Computed values

RbCdAuS2 (Pcca), holes by HSE06 + spin-orbit coupling → maximum S²σ/τ at 600 K for abs(S) ≥ 100 μV/K 13 ×10¹⁰ W/(m K² s)
Sr₆Au(CN₂)₂N₃ (P2₁2₁2, orthorhombic), 197Au Mössbauer parameters by r²SCAN → quadrupolar splitting for Au -7.36 mm/s, V_zz at the Au nucleus -69.4 ×10²¹ V/m², Au-site field-gradient asymmetry parameter 0.01
Ca₃BN₃ (P4/mmm, tetragonal), B vacancy by r2SCAN with HSE06 band edges → no. of unpaired e⁻ (charge +1) 2
Y₂PdPt (P2₁/m, monoclinic) by r²SCAN → V_zz at the Pt nucleus -14.9 ×10²¹ V/m², Pt-site field-gradient asymmetry parameter 0.85
PbTi₂O₆ (C2/m, monoclinic), Cl substitutional on O, site 4i at 0.35 0 0.89 by r2SCAN with HSE06 band edges (remark: further charges may be stable) → (+1/0) donor level above the valence band 2.21 eV
Cr₂MnCo₅ (I4/mmm, tetragonal) by r2SCAN + spin-orbit coupling → chromium orbital moment m_orb for S ∥ c -0.011 μ_B, manganese orbital moment m_orb for S ∥ c 0.010 μ_B, Cr orbital moment for magnetization along the a axis -0.002 μ_B, Mn orbital moment for magnetization along the a axis 0.018 μ_B
YbHg₂ (P6/mmm, hexagonal) by r²SCAN → V_zz at the Hg nucleus 38.9 ×10²¹ V/m², Hg-site field-gradient asymmetry parameter 0.00, absolute value of the nuclear quadrupole coupling constant of mercury 364 MHz, highest NQR transition frequency for Hg 182 MHz
Zr3SiO8 (I-42m), interstitial O by HSE06 → (+2/+1) double donor level above the valence band 0.37 eV
EuZn2Ge2 (I4/mmm) by r2SCAN+U → Weiss temperature θ_W 7.8 K
Cu₂NpIrO₈ (Cmmm, orthorhombic) by r2SCAN+U → absolute value of the nuclear quadrupole coupling constant of iridium 209 MHz, highest NQR transition frequency for Ir 115 MHz
Cd (0001) on top of MoO₂ (010) by r2SCAN+rVV10 (remark: this method failed its lab check) → Young's contact angle 72 degrees
Ba2ZnBiP (P21/m) by HSE06 + spin-orbit coupling → Seebeck coeff. (intrinsic, 3rd most conductive direction, 300 K) 208 uV/K, Seebeck coeff. (intrinsic, 3rd most conductive direction, 600 K) -3 uV/K
Y₂MoO₃(SeO₃)₃ (P1̄, triclinic), C substitutional on O, site 2i at 0.08 0.6 0.38, in the growth that favours it most by r2SCAN with HSE06 band edges (remark: further charges may be stable) → E_form at the VBM (q = +3) 0.08 eV
SrSb2 (P21/m), holes by r2SCAN + spin-orbit coupling (remark: The undoped crystal's own electrons and holes change the coefficient by 10 μV/K or more up to 10¹⁹ per cm³ at 300 K, up to 10²⁰ at 600 K and up to 10²⁰ at 900 K, and the second set's often at heavier doping and lower temperature too. Those values, of which some even have their sign reversed, hang on the gap, and on giving electrons and holes the same relaxation time. r2SCAN usually makes a gap too narrow) → Seebeck coefficient at room temperature and a carrier concentration of 1e+18 cm⁻³ 16 uV/K
CsEu₂F₇ (C2/m, monoclinic) by r²SCAN → number of 2p electrons per fluorine atom in filled states 5.6, centre of gravity of the occupied F 2p states with respect to the top of the valence band -2.64 eV
AuGaTe₂ (P1, triclinic), 197Au Mössbauer parameters by r2SCAN+rVV10 → quadrupolar splitting for Au 4.12 mm/s, V_zz at the Au nucleus 38.8 ×10²¹ V/m², Au-site field-gradient asymmetry parameter 0.11